{"compound": "ScIrCoB2", "space_group": "I-4m2, #119", "system": "neutral Co vacancy defect (v_Co), 25-atom cell", "method": "hybrid DFT (HSE06)", "DOS within ~0.4 eV of EF [states/eV per atom]": 0.316}